DFT results

| formula | case | method | remark | result |
|---|---|---|---|---|
| Y/Ta co-doped orthorhombic Pbcn HfO$_2$ with 3.12% Y and 3.12% Ta on the cation sites | stress-free, one quasi-random Hf30YTaO64 cell | r²SCAN+rVV10 | - | effective coordination number of oxygen 2.9; average first-shell bond length of O 2.079 angstrom |
| In/Ta co-doped orthorhombic Pbcn HfO$_2$ with 6.25% In and 6.25% Ta on the cation sites | stress-free, one quasi-random Hf28In2Ta2O64 cell | r²SCAN+rVV10 | - | effective coordination number of oxygen 2.9; average first-shell bond length of O 2.075 angstrom |
| Al$_{0.75}$Sc$_{0.25}$N:Be,O (rock salt, Be cation fraction 4.17%, O anion fraction 4.17%) | stress-free, one quasi-random Al34Sc12Be2N46O2 cell | r²SCAN+rVV10 | - | effective coordination number of oxygen 5.1; average first-shell bond length of O 2.117 angstrom; effective coordination number of nitrogen 5.6; average first-shell bond length of N 2.054 angstrom |
| cation-codoped polar orthorhombic HfO$_2$ containing Al (6.25% of cation sites) and Nb (6.25% of cation sites) | (001) film at 0% biaxial strain, one quasi-random Hf28Al2Nb2O64 cell | r²SCAN+rVV10 | - | effective coordination number of oxygen 3.3; average first-shell bond length of O 2.105 angstrom |
| antipolar Pbca phase of ZrO$_2$ with 6.25% of the cations replaced by La, another 3.12% by Ge and 1.56% of the O atoms removed for charge compensation | stress-free, one quasi-random Zr29La2GeO63 cell | r²SCAN+rVV10 | - | effective coordination number of oxygen 3.3; average first-shell bond length of O 2.137 angstrom |
| monoclinic (P21/c) ZrO2 with Ge on 3.12% of the cation sites and Ti on 3.12% of the cation sites | stress-free, one quasi-random Zr30GeTiO64 cell | r²SCAN+rVV10 | - | effective coordination number of oxygen 3.3; average first-shell bond length of O 2.125 angstrom |
| strontium-doped tetragonal Hf$_{0.5}$Zr$_{0.5}$O$_2$ (space group P42/nmc) with Sr on 3.12% of its cation sites and compensating vacancies on 1.56% of its O sites | clamped to the polar phase's (001) plane at 0% biaxial strain, in its own lowest orientation, one quasi-random Zr16Hf15SrO63 cell | r²SCAN+rVV10 | the tetragonal cell is distorted, and is tetragonal only on average | effective coordination number of oxygen 3.3; average first-shell bond length of O 2.138 angstrom |
| La,F-codoped t-Hf$_{0.5}$Zr$_{0.5}$O$_2$ (P42/nmc) with 6.25% La on the cation sublattice and 3.12% F on the anion sublattice | stress-free, one quasi-random Hf15Zr15La2O62F2 cell | r²SCAN+rVV10 | - | effective coordination number of oxygen 3.3; average first-shell bond length of O 2.154 angstrom; effective coordination number of fluorine 2.6; average first-shell bond length of F 2.218 angstrom |
| antipolar orthorhombic (Pbca) Hf0.5Zr0.5O2 with Fe on 6.25% of the cation sites and compensating vacancies on 1.56% of the O sites | stress-free, one quasi-random Hf15Zr15Fe2O63 cell | r²SCAN+rVV10 | - | effective coordination number of oxygen 3.4; average first-shell bond length of O 2.131 angstrom |
| tetragonal (P42/nmc) HfO$_2$ co-doped with 3.12 at.% La and 3.12 at.% Ta (cation basis) | stress-free, one quasi-random Hf30LaTaO64 cell | r²SCAN+rVV10 | the tetragonal cell is distorted, and is tetragonal only on average | effective coordination number of oxygen 3.3; average first-shell bond length of O 2.133 angstrom |
| antipolar Pbca-Hf$_{0.5}$Zr$_{0.5}$O$_2$ with 6.25% of the host cations replaced by gallium and 1.56% of the oxygen sites left vacant to compensate | clamped to the polar phase's (111) plane at -1% biaxial strain, in its own lowest orientation, one quasi-random Hf15Zr15Ga2O63 cell | r²SCAN+rVV10 | - | effective coordination number of oxygen 3.4; average first-shell bond length of O 2.121 angstrom |
| tetragonal (P42/nmc) ZrO$_2$ co-doped with 6.25 at.% Al and 6.25 at.% Ta (cation basis) | clamped to the polar phase's (001) plane at -2% biaxial strain, in its own lowest orientation, one quasi-random Zr28Al2Ta2O64 cell | r²SCAN+rVV10 | the tetragonal cell is distorted, and is tetragonal only on average | effective coordination number of oxygen 3.1; average first-shell bond length of O 2.093 angstrom |
| O-deficient Ca-doped monoclinic Hf$_{0.5}$Zr$_{0.5}$O$_2$ (P21/c), 3.12% of cations replaced by Ca, 1.56% of O sites vacant to balance the dopant and 3.12% more vacant and uncompensated | stress-free, one quasi-random Zr16Hf15CaO61 cell | r²SCAN+rVV10 | - | effective coordination number of oxygen 3.4; average first-shell bond length of O 2.133 angstrom |
| antipolar o-HfO$_2$ (Pbca) doped with 12.5 cat.% Ta and with N on 6.25% of the anion sites | stress-free, one quasi-random Hf28Ta4O60N4 cell | r²SCAN+rVV10 | - | effective coordination number of oxygen 3.4; average first-shell bond length of O 2.126 angstrom |
| yttrium-doped tetragonal Hf$_{0.5}$Zr$_{0.5}$O$_2$ (space group P42/nmc) with Y on 12.5% of its cation sites and compensating vacancies on 3.12% of its O sites | clamped to the polar phase's (111) plane at -2% biaxial strain, in its own lowest orientation, one quasi-random Hf14Zr14Y4O62 cell | r²SCAN+rVV10 | - | effective coordination number of oxygen 3.5; average first-shell bond length of O 2.161 angstrom |
| V/N co-substituted polar orthorhombic Hf$_{0.5}$Zr$_{0.5}$O$_2$, V at 6.25% of the cation sublattice and N at 3.12% of the anion sublattice | stress-free, one quasi-random Hf15Zr15V2O62N2 cell | r²SCAN+rVV10 | - | effective coordination number of oxygen 3.3; average first-shell bond length of O 2.123 angstrom; effective coordination number of nitrogen 1.0; average first-shell bond length of N 1.640 angstrom |